DFT results

formula  symmetry  case  theory  remark  result
4H-SiC  P63mc  As on Si's site next to F on C's site, in its lowest form at each charge  HSE06  not checked against measurements  defect relaxation volume in charge state +2 at E_F = E_VBM 7.3 Å³; relaxation volume at charge +2, Fermi level at the bottom of the conduction band 8.0 Å³; biaxial strain coefficient of the formation energy ((001) plane, tensile strain positive) in charge state +2, Fermi energy at the valence-band maximum -305 meV/%; lowest slope of formation energy vs. tensile strain among defect orientations, uniaxial stress along [100], charge +2, Fermi level at the valence band maximum -162 meV/%; max. dE_f/dε over orientations (uniaxial stress ∥ [100], tensile ε > 0, q = +2, E_F = E_VBM) -38 meV/%
diamond cubic Si  Fd-3m  interstitial O, in its lowest form at each charge  DD-r2SCAN  -  relaxation volume in charge state 0 12.4 Å³; biaxial strain coefficient of the formation energy, (001) plane, tensile strain positive, charge state q = 0 -97 meV/%; dE_f/dε for uniaxial stress ∥ [110] (ε > 0 in tension, q = 0, min. over orientations) -101 meV/%; maximum ∂E_form/∂ε over orientations, uniaxial tension along [110] with lateral relaxation, charge state 0 10 meV/%
monoclinic HfO₂  -  Be_Hf, lowest-energy configuration for each charge state  DD-r2SCAN  not checked against measurements  defect relaxation volume in charge state -2 at E_F = E_VBM 6.1 Å³; relaxation volume at charge -2, Fermi level at the bottom of the conduction band 3.6 Å³; biaxial strain coefficient of the formation energy ((001) plane, tensile strain positive) in charge state -2, Fermi energy at the valence-band maximum -54 meV/%; linear coefficient of E_f(ε) for uniaxial stress in the [100] direction, ε > 0 in tension, charge state -2, ε_F at the VBM -130 meV/%
wurtzite GaN  P6₃mc  Se_N, lowest-energy configuration for each charge state  DD-r2SCAN  not checked against measurements  defect relaxation volume in charge state +1 at E_F = E_VBM 16.2 Å³; relaxation volume at charge +1, Fermi level at the bottom of the conduction band 22.2 Å³; biaxial strain coefficient of the formation energy ((001) plane, tensile strain positive) in charge state +1, Fermi energy at the valence-band maximum -341 meV/%; linear coefficient of E_f(ε) for uniaxial stress in the [100] direction, ε > 0 in tension, charge state +1, ε_F at the VBM -115 meV/%
Al₃Zr  I4/mmm  Co_Zr, tetragonal D0₂₃ phase, Pearson symbol tI16  r²SCAN  it's magnetic in only some functionals  relaxation volume in a 200-site supercell -9.2 Å³; minimum interatomic distance between the defect atom and Al 2.48 Å; Co defect-atom offset from the site center, Δr 0.58 Å; Bader charge of the Co defect atom -1.55 e; on-site magnetic moment of the Co point defect, component along the net moment of the supercell 1.04 μB
C  Fd3̄m  Asᵢ, in the lowest-energy configuration along its migration path  HSE06  the same calculation in r2SCAN missed its lab check  defect relaxation volume in charge state +1 at E_F = E_VBM 21.0 Å³; relaxation volume at charge +1, Fermi level at the bottom of the conduction band 21.8 Å³
sinoite (Si₂N₂O)  -  O_N, lowest-energy configuration for each charge state  DD-r2SCAN  not checked against measurements  defect relaxation volume in charge state +1 at E_F = E_VBM -5.1 Å³; relaxation volume at charge +1, Fermi level at the bottom of the conduction band 5.1 Å³; biaxial strain coefficient of the formation energy ((001) plane, tensile strain positive) in charge state +1, Fermi energy at the valence-band maximum 76 meV/%; linear coefficient of E_f(ε) for uniaxial stress in the [100] direction, ε > 0 in tension, charge state +1, ε_F at the VBM 33 meV/%
β-Si₃N₄  P6₃/m  Bi_Si, lowest-energy configuration for each charge state  r²SCAN  not checked against measurements  defect relaxation volume in charge state -1 at E_F = E_VBM 11.0 Å³; relaxation volume at charge -1, Fermi level at the bottom of the conduction band 8.7 Å³; biaxial strain coefficient of the formation energy ((001) plane, tensile strain positive) in charge state -1, Fermi energy at the valence-band maximum -395 meV/%; lowest slope of formation energy vs. tensile strain among defect orientations, uniaxial stress along [100], charge -1, Fermi level at the valence band maximum -286 meV/%; max. dE_f/dε over orientations (uniaxial stress ∥ [100], tensile ε > 0, q = -1, E_F = E_VBM) 39 meV/%
α-quartz SiO₂  P3₂21  V_Si–F_O complex, lowest-energy configuration for each charge state  r²SCAN  depends on the cell's size; not checked against measurements  defect relaxation volume in charge state -1 at E_F = E_VBM -1.0 Å³; relaxation volume at charge -1, Fermi level at the bottom of the conduction band -15.9 Å³; biaxial strain coefficient of the formation energy ((001) plane, tensile strain positive) in charge state -1, Fermi energy at the valence-band maximum -75 meV/%; lowest slope of formation energy vs. tensile strain among defect orientations, uniaxial stress along [100], charge -1, Fermi level at the valence band maximum -46 meV/%; max. dE_f/dε over orientations (uniaxial stress ∥ [100], tensile ε > 0, q = -1, E_F = E_VBM) -9 meV/%
fluorite CaF₂  -  Na_Ca, lowest-energy configuration for each charge state  DD-r2SCAN  not checked against measurements  defect relaxation volume in charge state -1 at E_F = E_VBM 3.6 Å³; relaxation volume at charge -1, Fermi level at the bottom of the conduction band -7.8 Å³; biaxial strain coefficient of the formation energy ((001) plane, tensile strain positive) in charge state -1, Fermi energy at the valence-band maximum -30 meV/%; linear coefficient of E_f(ε) for uniaxial stress in the [110] direction, ε > 0 in tension, charge state -1, ε_F at the VBM -8 meV/%
fcc Ni  -  Cr_Ni  RPBE  this method missed its lab check  relaxation volume ΔV_rel 1.1 Å³; dE_f/dε for biaxial strain in the (111) plane, tension positive -18 meV/%; strain coefficient of the formation energy for uniaxial stress along [100], tension positive -4 meV/%
wurtzite AlN  -  O_N, lowest-energy configuration for each charge state  HSE06  not checked against measurements  defect relaxation volume in charge state +1 at E_F = E_VBM -0.8 Å³; relaxation volume at charge +1, Fermi level at the bottom of the conduction band 6.2 Å³; biaxial strain coefficient of the formation energy ((001) plane, tensile strain positive) in charge state +1, Fermi energy at the valence-band maximum 111 meV/%; linear coefficient of E_f(ε) for uniaxial stress in the [100] direction, ε > 0 in tension, charge state +1, ε_F at the VBM 39 meV/%
HfZrO₄  Pc  Oᵢ–Hᵢ complex, alloy with ordered site occupancies, energetically preferred defect structure taken separately for each charge  DD-r2SCAN  not checked against measurements  defect relaxation volume in charge state -3 at E_F = E_VBM 11.2 Å³; relaxation volume at charge -3, Fermi level at the bottom of the conduction band 4.7 Å³; biaxial strain coefficient of the formation energy ((001) plane, tensile strain positive) in charge state -3, Fermi energy at the valence-band maximum -80 meV/%; linear coefficient of E_f(ε) for uniaxial stress in the [100] direction, ε > 0 in tension, charge state -3, ε_F at the VBM 74 meV/%
TiSi₂  Fddd  Ni_Si, a < b < c  r²SCAN  -  relaxation volume in a 192-site supercell 0.9 Å³; minimum interatomic distance between the defect atom and Si 2.43 Å; Bader charge of the Ni defect atom -0.55 e
Mo  Im3̄m  Cu_Mo  PBEsol  this method missed its lab check  relaxation volume ΔV_rel -3.0 Å³; dE_f/dε for biaxial strain in the (110) plane, tension positive 58 meV/%; strain coefficient of the formation energy for uniaxial stress along [100], tension positive 26 meV/%